First-principles data

crystal, symmetry, system, theory, remark, result
bare monoclinic ZrO2(-111), -, "top Zr atom (originally bonded to 6 O) carrying 2 acnac (the surface has 2 H on its O atoms; acnac = 4-iminopent-2-en-2-olate), 1.33 nm² cell", r²SCAN+rVV10, a state may be metastable, "outward displacement of the Zr atom 0.04 angstrom; N_b(Zr–surface), remaining 5"
amorphous In-Ga-Zn oxide (In:Ga:Zn = 2:1:3), -, "O atom (neighbours Zn at 2.02 Å (which has 4 O), Zn at 2.04 Å (4 O), In at 2.12 Å (5 O), Zn at 2.21 Å (5 O); 2.69 Å from the defect) at an O vacancy (charge +2; the missing O was bonded to 2 In and 1 Zn; nearest metals Zn at 2.1 Å, In at 2.2 Å, In at 2.3 Å, In at 3.3 Å and Zn at 3.5 Å), 1 eV broadening, energy scale calibrated to ZnO's measured peak", r²SCAN with a full core hole, not checked against measurements; a learned potential made the glass, peak absorption cross section at the oxygen K edge (1st peak out of 2) 1.08 Mb; absolute height of the 2nd of 2 peaks in the oxygen K-edge absorption spectrum 0.60 Mb
gas-phase dissociative ionization e⁻ + Co(CO)2(NO)(SMe2) → Co(CO)2(SMe2) + NO⁺ + 2 e⁻, -, -, ωB97M-V//ωB97X-D3(BJ), not checked against measurements; spin-contaminated, 0 K thermochemical threshold energy 11.03 eV
wurtzite GaN, P63mc, "Mn on Ga's site next to a vacancy of N, net spin 4 μB at charge +3 and 3 μB at charge +2", HSE06, such energies were too low in their lab check, "E_em for electron capture at q = +3 (vertical, if radiative) 2.01 eV; vertical optical transition energy for hole ionization at q = +3 1.20 eV"
alpha-quartz GeO2, P3_121, "Ar in an interstitial position (Ar_i), at the global minimum of its migration energy profile", PBEsol, not checked against measurements, "lowest eigenvalue of the elastic dipole tensor in charge state 0 (positive for lattice expansion) 4.2 eV; second-largest principal component of the elastic dipole tensor for charge state 0 (positive if the defect expands the lattice) 5.8 eV; highest principal component of the elastic dipole tensor, P_max (charge state 0, positive for expansion of the host) 14.4 eV"
(101) surface of α-cristobalite SiO2 with 4.9 Q³ silanols/nm², -, "band of the Si-O stretch of OH bonded to Si (mixed with the motion of the slab's own bonds; one mode per cell) at the reacting site after the step O-HfCl3* + H2Se → O-HfCl2(SeH)* + HCl (earlier: HfCl4 binds at O-H and loses Cl as HCl), in-plane cell area of 1.6 nm²", rev-vdW-DF2, the product may have lower forms, average length of the bonds undergoing the stretching vibration 1.629 angstrom
bare Rh(111), -, "ordered monolayer of the thiol C6H6S (R-SH → RS* + ½ H2, R = phenyl), 3.22 molecules per nm², 1 per cell", r²SCAN+rVV10 on rev-vdW-DF2 geometries, not checked against measurements, "ΔE_rxn per molecule (vs uncoated surface + gas, negative if favourable) -2.61 eV; φ (uncoated substrate) 5.25 eV"
TiSi2, Cmcm, "free-standing 0.78 nm diameter [001] nanowire, 12 atoms per repeat, as Ti4Si8", RPBE on rescaled r²SCAN geometries, -, highest atom-resolved magnetic moment 0.86 Bohr magnetons; minimum local magnetic moment (negative if antiparallel to the largest) -0.05 Bohr magnetons; sum of local magnetic moments per 12-atom cell 1.19 Bohr magnetons
Mo(110) with no preadsorbed species, -, "band of the in-plane vibration of H bonded to three Mo (mixed with the up-and-down vibration of H bonded to three Mo; the 3rd highest in wavenumber of 3 such; 2 modes per cell) at the reacting site before the step SiH2* → SiH* + H* (earlier: SiH4 dissociates at its bond to H, then the fragment gives H to the face), in-plane cell area of 1.1 nm²", r²SCAN+rVV10, such values missed their lab check in r2SCAN+rVV10, harmonic wave number of the lowest-energy mode in the band 784 cm-1; harmonic wavenumber of the highest mode in the band 807 cm-1
bare (111)-oriented palladium surface, -, "ordered monolayer of the phosphonic acid C10H6F17O3P (R-PO(OH)2 → RPO3H* + ½ H2, R = 1H,1H,2H,2H-perfluorodecyl), 2.54 molecules per square nanometre, with 1 in the computational cell", optB88-vdW on rev-vdW-DF2 geometries, "this kind of calculation missed its lab check; r2SCAN+rVV10's magnetism here may be an artefact; such changes were mostly too negative; noisy by about 0.05 eV; without spin, though the layer may be magnetic", work function shift ΔΦ on coating 0.46 eV
ZrSi2, Cmcm, "S_i migration, in its equilibrium configuration S kicks out a host Si atom and occupies its site", r²SCAN, not checked against measurements, migration energy for three-dimensional diffusion excluding zero-point energy 2.27 eV; 3D migration energy barrier E_m with zero-point correction 2.28 eV
amorphous HfO2 on amorphous InGa3Zn2O8, -, "O vacancy with added N (charge +5; 0.3 Å into the amorphous InGa3Zn2O8 from the interface; nearest its centre are N at 0.0 Å, O at 1.2 Å and O at 1.3 Å) in a stack", PBEsol on HSE06 geometries, atoms' shifts narrowly missed their lab check; one small model of the interface; includes a wider rearrangement of the stack; atoms move off their sites, "defect-induced O 1s core-level binding energy shift (initial-state approximation, single atom at 3.6 Å from the defect centre, higher-valued of 2 groups there) 0.52 eV; initial-state Zn 2p binding energy shift due to the defect, for a single atom 3.6 Å from the defect centre 0.80 eV; change in O 1s binding energy on introducing the defect (initial-state model, 2-atom average at 3.7 Å from the defect centre) 0.46 eV"
rutile TiO2/GeO2 (101) superlattice, -, "alternating 3 and 1 cation planes, zero stress", HSE06 on r²SCAN+rVV10 geometries, not checked against measurements, ΔE relative to 0.75 TiO2 (rutile) + 0.25 GeO2 (rutile) 55.9 meV per formula unit
bilayer of GaSe-type Ga2SeTe (Se-Ga-Ga-Te from the bottom) sliding from AbbA BccB to AbbA CaaC stacking, -, "atomic planes listed from the bottom, A/B/C for anions and a/b/c for cations", rev-vdW-DF2, not checked against measurements; sensitive to the choice of valence shells, interlayer binding energy (in AbbA BccB stacking) 16.01 meV/Å²; sliding barrier (out of AbbA BccB stacking) 20.72 meV per unit cell; sliding barrier per area (out of AbbA BccB stacking) 1.537 meV/Å²; sliding barrier (out of AbbA CaaC stacking) 13.47 meV per unit cell; peak interlayer shear stress (out of AbbA BccB stacking) 327 MPa
iron on the gallium site with added hydrogen near the interface of a-HfO2 on a-InGaZnO4, -, 2.9 angstroms inside the InGaZnO4 (amorphous) from interface 1, HSE06, one site in one model; one charge is only metastable; the glass itself may hold the carrier; not checked against measurements, Fermi level above the amorphous InGaZnO4 VBM at which charge states +1 and 0 have equal formation energy 2.88 eV
"H abstraction from adsorbed SiH2N(C(CH3)(NCH3))(CH3), giving SiHN(C(CH3)(NCH3))(CH3)* and H*, on Ni/Si-terminated NiSi(010) (axes b < a < c)", -, -, RPBE//rev-vdW-DF2, the surface itself rearranges; the saddle is mainly another motion than the bond's breaking, "E_TS − E_IS, with the adsorbed reactant as initial state 0.04 eV"
reaction Ru(tmm)(CO)3* → Ru(tmm)(CO)2* + CO* on Al-terminated RuAl(100) precovered with 16.1 H per nm², -, "1.61 nm² cell, tmm: trimethylenemethane", harmonic transition-state theory on optB88-vdW//rev-vdW-DF2, "the same calculation in rev-vdW-DF2 missed its lab check on clean surfaces' barriers; may be too fast, as any rise to the separated fragments isn't counted", "log10 of the rate constant of the forward reaction in s⁻¹ at 200 °C 11.5; log10 of the rate constant of the forward reaction in s⁻¹ at 300 °C 11.6; log10 of the rate constant of the forward reaction in s⁻¹ at 400 °C 11.7; base-10 logarithm of the reaction probability per incident gas molecule at 300 °C, if not blocked by the layer 0.0"
bare (0001)-oriented cobalt surface, -, "O atom (bonded to C) of intact adsorbed CO, coverage = 1.19/nm2", RPBE ΔSCF on r²SCAN+rVV10 geometries, not checked against measurements, O 1s binding energy shift relative to O bonded to C in gas-phase CO (work function of the adsorbate-free surface added) -7.08 eV
wurtzite ZnO, P63mc, "Ag on Zn's site next to a vacancy of O, charge 0, spin 1/2, about Cs symmetry, nucleus: O with 4 Zn at 1.95 to 1.99 Å, 3.49 Å from the atom with the most spin, mean of 2 alike", HSE06, this charge is never the stable one, "isotropic ¹⁷O HFCC -16.4 MHz; axial component of the ¹⁷O hyperfine tensor, (A∥ − A_iso)/2 -5.13 MHz; ¹⁷O quadrupole coupling constant -0.71 MHz; asymmetry of the EFG tensor 0.32; spin-up minus spin-down electron count in the atom's Voronoi cell 0.031 electrons; s contribution to the site's PAW-sphere spin magnetisation 0.002 electrons"
amorphous Ga-Zn-O with Ga:Zn = 1:5, -, "O atom (neighbours Ga at 1.85 Å (which has 3 O), Ga at 1.93 Å (5 O), Zn at 2.10 Å (4 O), Zn at 2.20 Å (4 O); 2.34 Å from the defect) at an O vacancy with one H 2.4 Å away (charge 0; as H on metal; the missing O was bonded to 1 Ga and 3 Zn; the metals nearest to the vacant site are Ga at 1.7 Å, Zn at 2.1 Å, Zn at 2.1 Å, Zn at 2.5 Å and Ga at 3.2 Å)", LAK on r²SCAN geometries, not checked against measurements; a learned potential made the glass; this form is never the stable one in HSE06, isotropic ¹⁷O hyperfine constant a_iso -61.3 MHz; smallest-magnitude principal component of the oxygen-17 hyperfine interaction -48.5 MHz; intermediate-magnitude ¹⁷O A-tensor principal component -48.6 MHz; principal ¹⁷O HFCC (largest in magnitude) -86.8 MHz
(-111)-oriented monoclinic HfO2 after surface hydroxylation (2.3 × 10¹⁴ terminal and 2.3 × 10¹⁴ bridging OH groups/cm²), -, "F atom (bonded to C, and to Hf of the surface) of intact adsorbed CH3F, coverage = 0.76/nm2", PBEsol ΔSCF on r²SCAN+rVV10 geometries, not checked against measurements, F 1s binding energy shift relative to F bonded to C in gas-phase CH3F -0.45 eV
bare (110)-oriented tantalum surface, -, "ordered monolayer of the phosphonic acid C11H23O3P (R-PO(OH)2 → RPO3H* + ½ H2, R = undec-10-enyl), 4.35 molecules per square nanometre, with 1 in the computational cell", BEEF-vdW on rev-vdW-DF2 geometries, not checked against measurements, "ΔE_rxn per molecule (vs uncoated surface + gas, negative if favourable) -3.39 eV; φ (uncoated substrate) 5.01 eV"
amorphous InGaZnO4, -, "In atom (with a share of the trapped electrons; neighbours O at 2.18, 2.48 and 2.50 Å; nearest metal Zn at 3.24 Å; 2.26 Å from the defect) at an O vacancy holding two H (charge 0; as one H on metal and a hydroxyl; the missing O was bonded to 3 In; nearest metals In at 2.0 Å, In at 2.2 Å, In at 2.3 Å, Zn at 3.0 Å and In at 3.2 Å)", r²SCAN, "such values missed their lab check, which had only other elements; a learned potential made the glass; includes a lasting rearrangement of the glass", ¹¹⁵In C_Q -333 MHz; asymmetry η_Q of the quadrupole coupling tensor 0.22
post-reaction complex for the gas-phase ligand metathesis MoHCl4 + AlH3 → MoH2Cl3 + AlH2Cl, -, doublet spin state, ωB97X-V, -, aluminum–chlorine distance for the bond that the reaction forms 2.10 angstrom; MBO of the Al–Cl bond that forms in the reaction 1.17